Calculated properties

| formula | symmetry | case | theory | remark | result |
|---|---|---|---|---|---|
| monoclinic (P21/c) HfO2 with Ti on 6.25% of the cation sites | - | clamped to the polar phase's (111) plane at -3% biaxial strain, in its own lowest orientation, one quasi-random Hf30Ti2O64 cell | r²SCAN+rVV10 | not checked against measurements; the monoclinic phase is strongly distorted | short lattice constant of the pseudocubic cell 4.996 Å; intermediate axis length of the pseudocubic unit cell 5.111 Å; longest edge of the pseudocubic cell 5.315 Å |
| C | #227 | substitutional antimony (Sb$_{C}$), in the q = +1 charge state | r²SCAN + T-matrix | not checked against measurements | phonon-scattering resonance frequency f$_{res}$ 6.6 THz |
| Na atom dissolved interstitially in amorphous Zr$_2$Al$_2$O$_7$ | - | charge q = +1, average of all cells | r2SCAN | not checked against measurements; a learned potential made the glass | barrier for 10 Å migration out of its deepest site 2.31 eV |
| amorphous 10:1:1 indium-gallium-zinc oxide | - | O atom (bonded to 3 In; 2.90 Å from the defect) at an O vacancy holding one H (charge -1; as H on metal; the missing O was bonded to 3 In; nearest metals Ga at 1.6 Å, In at 2.1 Å, In at 2.1 Å, In at 2.2 Å and In at 3.9 Å) | HSE06 on r²SCAN geometries | such values missed their lab check; a learned potential made the glass; it may ionize in a larger cell; metals trap two of the electrons, and in HSE06 such forms are almost never as stable as charge +1 | C_Q(¹⁷O) 4.60 MHz |
| bare Ru(0001) | - | band of the antisymmetric B-Cl stretch of Cl bonded to B and Ru (mixed with the Ru-B stretch of B bonded to two Cl and three Ru; one mode per cell) at the reacting site after the step BCl3 → BCl2* + Cl*, 1.0 nm² cell | PBEsol | such values missed their lab check in r2SCAN+rVV10; the product may have lower forms | vibrational frequency in the harmonic approximation 613 1/cm |
| wurtzite AlN | P63mc | Li on Al's site next to interstitial H, in its lowest form at each charge | r2SCAN | the spin is unsure; not checked against measurements | lowest eigenvalue of the elastic dipole tensor in charge state +1, with the Fermi level at the VBM (positive for lattice expansion) 4.0 eV; intermediate principal value of the elastic dipole tensor (positive = expansive) for charge state +1, Fermi level at the VBM 4.9 eV; largest elastic dipole eigenvalue at charge +1, Fermi energy at the valence-band maximum (positive if the lattice expands) 15.6 eV |
| freestanding (001)-oriented ZrO$_2$ thin film 6 cation layers thick, cut from the ferroelectric orthorhombic Pca2_1 phase | - | [001] polar axis, NH groups replacing oxygen one for one, 1 per 27 Å² on each face, face polarity from the unrelaxed cut | HSE06 on r²SCAN+rVV10 geometries | not checked against measurements | energy of the uncleaved crystal above the bulk monoclinic phase (space group P21/c) 62.7 meV per cation |
| low-density a-InGaZnO$_4$ (ρ = 4.75 g/cm³) | - | O atom (bonded to 1 In, 1 Ga and 1 Zn; 2.72 Å from the defect) at an O vacancy (charge +2; the missing O was bonded to 1 In and 2 Ga; nearest metals In at 2.5 Å, Ga at 2.6 Å, Ga at 2.8 Å, Zn at 3.3 Å and Zn at 3.3 Å) | LAK on r²SCAN geometries | such values missed their lab check; a learned potential made the glass | C_Q(¹⁷O) 4.94 MHz |